r2SCAN predicts that InAuCe (#189) has a mean Bader charge (Ce) of 1.48 e, a mean Bader charge (Au) of -1.47 e and a mean Bader charge (In) of -0.01 e. r2SCAN predicts that Ir₆Ni₂Mn (#2) has a mean Bader charge (Mn) of 0.93 e, a mean Bader charge (Ni) of 0.28 e and a mean Bader charge (Ir) of -0.25 e. r2SCAN gives Co₂TiZr₂Sc (#72) a mean Bader charge (Sc) of 1.29 e, a mean Bader charge (Zr) of 1.08 e, a mean Bader charge (Ti) of 1.03 e and a mean Bader charge (Co) of -2.25 e. r2SCAN gives BiAcO₄ (#14) a mean Bader charge (Bi) of 2.59 e, a mean Bader charge (Ac) of 2.35 e and a mean Bader charge (O) of -1.23 e.